DFT results

At the r2SCAN+rVV10 level, Fm-3m Ca(100) on I4/mmm Ca4P2O(001) (remark: this method failed a lab check: work of separation) shows a work of separation of 0.722 J/m².
According to r2SCAN+rVV10, F-43m ZnTe(110) on P43212 ZnP2(001) has a work of separation of 0.269 J/m², a shortest distance across of 2.42 Å and an interface dipole of 0.115 eV.